Calculated properties

Task: estimate the r²SCAN result for the (10-10) surface of Y2Pt3Cu [P63/mmc] (4.7 Å film).
Answer: density of states within about 0.2 eV of the Fermi level 0.642 states/eV per atom

Task: estimate the HSE result for a neutral oxygen-site vacancy (5-fold site) in Ba2 Cu1 O6 W1 [I4/mmm, no. 139] (30-site supercell).
Answer: calculated widest gap near the Fermi level 0.443 eV, calculated gap between filled and empty levels 0.000 eV, net spin moment of the cell 1 μB and largest spin moment on one atom 0.369 μB

Task: estimate the r2SCAN+D4 result for a (100)-oriented Cu1 Fr1 O2 surface [Cmcm, no. 63] (film thickness 5.5 Å).
Answer: surface energy 0.21 J/m2

Task: estimate the HSE03 result for a sheet of Br6 Mg2 Ni1 [C2/m, no. 12] (2L).
Answer: magnetic moment 0.22 μB/atom

Task: estimate the GGA-PBEsol result for I6 In1 Rb1 Tl1 Y1 [R3, no. 146].
Answer: volume 45.7 Å³/atom

Q: What does r2SCAN+D3(BJ)-ATM give for Mg7ZnSeTe7 [Pmm2]?
A: The volume is 31.7 Å³/atom.

Q: What does r²SCAN give for silver-site gold (next to 2 Ag, 4 Cu, 2 In and 3 Sn) in Ag3 Cu2 In1 Sn2 [Pm, no. 6] (1/12 substitution)?
A: The density of states within about 0.4 eV of the Fermi level is 0.309 states/eV per atom.

Task: estimate the vdW-DF2 result for tin-site aluminum in Mo3 S6 Se2 Sn1 [P3m1, no. 156] (1/4 substitution).
Answer: density of states within about 0.4 eV of the Fermi level 0.101 states/eV per atom